{"formula": "Li2MnSnS4", "sg": "Pc", "xc": "r²SCAN", "sizes of spin moments (with spin-orbit coupling, Mn) [μB]": 4.19}